Simulation summary

r2SCAN gives Rh5In4Ga (P4/mmm) a Ga 4s PDOS per atom integrated over occupied states of 1.0, an occupied Ga 4s band center relative to the Fermi level of -7.82 eV, a Ga 4p PDOS per atom integrated over occupied states of 2.0 and an occupied Ga 4p band center relative to the Fermi level of -4.39 eV.
r2SCAN gives Sc₂Pd₄Sn₃ (P-3m1) a Sc 3d PDOS per atom integrated over occupied states of 1.8, an occupied Sc 3d band center relative to the Fermi level of -2.51 eV, a Pd 4d PDOS per atom integrated over occupied states of 9.4, an occupied Pd 4d band center relative to the Fermi level of -3.44 eV, a Sn 5s PDOS per atom integrated over occupied states of 1.4 and an occupied Sn 5s band center relative to the Fermi level of -7.80 eV.
r2SCAN+rVV10 predicts that Y3In3HfSe8 (R-3m) has an Y 4d PDOS per atom integrated over occupied states of 1.8, an In 5s PDOS per atom integrated over occupied states of 1.8, an occupied In 5s band centre relative to the VBM of -3.75 eV, an In 5p PDOS per atom integrated over occupied states of 1.0, a Hf 5d PDOS per atom integrated over occupied states of 2.6 and a Se 4p PDOS per atom integrated over occupied states of 4.6.
r2SCAN gives MgAg₂Zn₂ (P4/mbm) an Ag 4d PDOS per atom integrated over occupied states of 9.9, an occupied Ag 4d band center relative to the Fermi level of -5.61 eV, a Zn 3d PDOS per atom integrated over occupied states of 10 and an occupied Zn 3d band center relative to the Fermi level of -7.85 eV.